The 36 Ga atoms in amorphous indium gallium oxide with an atomic In:Ga ratio of 1:1 (quenched sample no. 6, free of defects) was studied in LAK on r²SCAN geometries (remark: such values missed their lab check; a learned potential made the glass), where its ⁷¹Ga C_Q magnitude averaged over all sites equals 17.7 MHz, its mean absolute ⁷¹Ga C_Q of the 17 GaO4 sites equals 17.0 MHz and its mean absolute ⁷¹Ga C_Q of the 17 GaO5 sites equals 18.1 MHz.